According to r2SCAN+rVV10, a free-standing (101) slab of tetragonal (P42/nmc) ZrO2 with 6 cation layers (indexed on a 3.6 × 3.6 × 5.2 Å cell, with 2 H2O taken up on each face, doped with 2 La for Zr and 1 O vacancy per 45 Å² cell, dopants in the second cation layer) (remark: not checked against measurements; includes a lasting rearrangement of the host) has an E_sol (from h-La2O3, releasing m-ZrO2) of -0.131 eV per La.
At the LDA on r2SCAN+rVV10 geometries level, a free-standing (101) slab of tetragonal (P42/nmc) Hf0.5Zr0.5O2 with 6 cation layers (indexed on a 3.6 × 3.6 × 5.2 Å cell, Hf and Zr in alternate planes, 1×2 cell, bare, doped with 2 La for Hf and 1 O vacancy per 90 Å² cell, dopants in the second cation layer at the face with the lower vacuum level before doping) (remark: not checked against measurements) shows an E_sol (from h-La2O3, releasing m-HfO2) of -0.485 eV per La and a dopant-induced change in the vacuum energy difference across the slab (surface with higher E_vac before doping minus the opposite surface) of 0.77 eV.
According to one-shot HSE06 on r2SCAN+rVV10 orbitals and geometries, a free-standing (101) slab of tetragonal (P42/nmc) HfO2 with 6 cation layers (indexed on a 3.6 × 3.6 × 5.2 Å cell, with 2 H2O taken up on each face, doped with 1 La for Hf and 1 interstitial H per 45 Å² cell, dopants in the second cation layer at the face with the lower vacuum level before doping) (remark: not checked against measurements; the doped film is only metastable) has a doping reaction energy (reactants: H2O and hexagonal La2O3, by-product: monoclinic HfO2) of -0.339 eV per La.